Calculated properties

formula  case  method  remark  Et − Ev (0/-1), 4H-SiC [eV]
missing Si atom near the SiO2/4H-SiC(1-100) interface  0.2 Å into the 4H-SiC from interface 2, at a site bonded to 3 C + 1 O  HISS  one site in one model; a metastable level in HSE06; the defect moves or rebonds away from this site; a broken-symmetry spin state; the same calculation in HSE06 missed its lab check  2.09